Simulation summary

Calculations on the loss of one H atom from adsorbed Rh(CH2CHCH2)3 to the Rh(111) surface, leaving Rh(CH2CHCH2)2(CH2CHCH)* and H* with RPBE//rev-vdW-DF2 (remark: the barrier may be far too high, as the path may not begin at the reactant's lowest pose; it probably has a faster way to split; the reactant is unbound in this method, so this means little) yield an activation barrier from the adsorbed reactant of 0.63 eV.
Calculations on (CH3)2NNH2* dissociation into N(CH3)2* and NH2* on Ru(0001) with 9.8 preadsorbed NH per nm² (1.02 nm² cell) with RPBE//rev-vdW-DF2 (remark: the layer rearranges into a higher form than its reference, and a lower one may exist) yield an activation barrier from the adsorbed reactant of 1.75 eV.
Calculations on Ir(acac)3(ads) → Ir(CH3C(O)CC(CH3)O)(acac)2(ads) + H(ads) on Al-precovered Ir(211) (4.4 Al/nm²) (1.82 nm² cell, acac: acetylacetonate) with rev-vdW-DF2 (remark: this method missed its lab check on clean surfaces' barriers) yield an activation barrier from the adsorbed reactant of 0.33 eV and an energy of the transition state relative to the gas-phase reactant of -2.64 eV.
Calculations on the reaction Mo(acac)3* → Mo(CH3C(O)CC(CH3)O)(acac)2* + H* on Mo(110) precovered with 1.1 acac per nm² (1.75 nm² cell, acac: acetylacetonate) with rev-vdW-DF2 (remark: this method missed its lab check on clean surfaces' barriers; the layer rearranges into a higher form than its reference, and a lower one may exist; the search may have missed a lower arrangement of the layer) yield an activation barrier from the adsorbed reactant of 0.36 eV, an energy of the transition state relative to the gas-phase reactant of -5.76 eV and an energy of the transition state less that on the clean surface, both relative to the gas of 0.43 eV.